PBEsol run on 4H-SiC (P6_3mc, No. 186), interstitial nickel, 4H, defect charge +1, N_unpaired = 1 (remark: rough, as its electronic state depends on the k-points) finished: d_NN(Ni–C) = 1.92 Å, Ni–C distance to the 2nd nearest C atom = 1.95 Å, 3rd shortest Ni–C interatomic distance = 1.97 Å, separation between nickel and its 4th closest neighboring carbon atom = 2.02 Å, d_NN(Ni–Si) = 2.23 Å, Ni–Si distance to the 2nd nearest Si atom = 2.26 Å